{"formula": "adsorbed cobalt cluster of 2 atoms on the clean Ti-terminated TiN(111) surface", "case": "most stable isomer lying flat on the surface", "xc": "PBEsol", "remark": "includes a change of the slab's own moment; the slab's magnetism may be an artefact; its magnetic state differs between methods", "d_min(Co-Co) in the cluster [angstrom]": 2.67, "shortest interatomic distance to Ti in the surface [angstrom]": 2.28, "sum of the Bader charges of the cluster atoms [e]": -1.63, "μ_spin(cluster), Hirshfeld [μB]": 0.2, "metal–support adhesion energy of the whole cluster, with the free cluster held in its adsorbed shape (positive if bound) [eV]": 8.77}
{"formula": "Co ad-cluster of 4 atoms on Ru(0001)", "case": "lowest-energy non-flat-lying structure", "xc": "r²SCAN+rVV10", "d_min(Co-Co) in the cluster [angstrom]": 2.32, "shortest interatomic distance to Ru in the surface [angstrom]": 2.46, "sum of the Bader charges of the cluster atoms [e]": 0.50, "μ_spin(cluster), Hirshfeld [μB]": 8.6, "metal–support adhesion energy of the whole cluster, with the free cluster held in its adsorbed shape (positive if bound) [eV]": 9.08}
{"formula": "Co_n cluster (n = 2) on Si(100)-(2×1) precovered with one NH2 + H pair per dimer, all NH2 on a single side of the dimer row", "case": "most stable structure found, including reactions with the surface", "xc": "r²SCAN+rVV10", "remark": "an atom lies within the surface; it reacts with the surface, and a lower structure may well be missing", "d_min(Co-Co) in the cluster [angstrom]": 2.63, "shortest interatomic distance to N in the surface [angstrom]": 2.04, "sum of the Bader charges of the cluster atoms [e]": -0.46, "μ_spin(cluster), Hirshfeld [μB]": 1.8, "metal–support adhesion energy of the whole cluster, with the free cluster held in its adsorbed shape (positive if bound) [eV]": 5.80}
{"formula": "a 2-atom Co cluster on monolayer MoSe2", "case": "lowest flat-lying form", "xc": "r²SCAN+rVV10", "remark": "an atom lies within the surface; the flat form isn't level", "d_min(Co-Co) in the cluster [angstrom]": 2.48, "shortest interatomic distance to Mo in the surface [angstrom]": 2.18, "sum of the Bader charges of the cluster atoms [e]": 0.45, "μ_spin(cluster), Hirshfeld [μB]": 2.0, "metal–support adhesion energy of the whole cluster, with the free cluster held in its adsorbed shape (positive if bound) [eV]": 2.86}
{"formula": "adsorbed cobalt cluster of 2 atoms on clean GaN(10-10)", "case": "most stable isomer lying flat on the surface", "xc": "r²SCAN+rVV10", "d_min(Co-Co) in the cluster [angstrom]": 2.11, "shortest interatomic distance to N in the surface [angstrom]": 1.92, "sum of the Bader charges of the cluster atoms [e]": 0.52, "μ_spin(cluster), Hirshfeld [μB]": 4.2, "metal–support adhesion energy of the whole cluster, with the free cluster held in its adsorbed shape (positive if bound) [eV]": 4.47}
{"formula": "Co_4 cluster on graphene", "case": "most stable isomer lying flat on the surface", "xc": "r²SCAN+rVV10", "d_min(Co-Co) in the cluster [angstrom]": 2.29, "shortest interatomic distance to C in the surface [angstrom]": 2.08, "sum of the Bader charges of the cluster atoms [e]": 1.13, "μ_spin(cluster), Hirshfeld [μB]": 7.4, "metal–support adhesion energy of the whole cluster, with the free cluster held in its adsorbed shape (positive if bound) [eV]": 0.80}
{"formula": "Co_n cluster (n = 3) adsorbed on a 1T-phase SnS2 monolayer", "case": "most stable structure found, including reactions with the surface", "xc": "r²SCAN+rVV10", "remark": "an atom lies within the surface; it reacts with the surface, and a lower structure may well be missing; its magnetic state differs between methods", "d_min(Co-Co) in the cluster [angstrom]": 2.41, "shortest interatomic distance to S in the surface [angstrom]": 2.21, "sum of the Bader charges of the cluster atoms [e]": 1.46, "μ_spin(cluster), Hirshfeld [μB]": 4.5, "metal–support adhesion energy of the whole cluster, with the free cluster held in its adsorbed shape (positive if bound) [eV]": 9.41}
{"formula": "Co_4 on α-cristobalite SiO2(101) with 4.9 F/nm²", "case": "lowest-energy non-flat-lying structure", "xc": "r²SCAN+rVV10", "d_min(Co-Co) in the cluster [angstrom]": 2.26, "shortest interatomic distance to O in the surface [angstrom]": 1.99, "sum of the Bader charges of the cluster atoms [e]": 0.92, "μ_spin(cluster), Hirshfeld [μB]": 7.8, "metal–support adhesion energy of the whole cluster, with the free cluster held in its adsorbed shape (positive if bound) [eV]": 1.47}
{"formula": "a 5-atom Co cluster on bare MgO(100)", "case": "lowest heaped or upright form", "xc": "r²SCAN+rVV10", "d_min(Co-Co) in the cluster [angstrom]": 2.25, "shortest interatomic distance to O in the surface [angstrom]": 2.01, "sum of the Bader charges of the cluster atoms [e]": -0.30, "μ_spin(cluster), Hirshfeld [μB]": 10.7, "metal–support adhesion energy of the whole cluster, with the free cluster held in its adsorbed shape (positive if bound) [eV]": 4.08}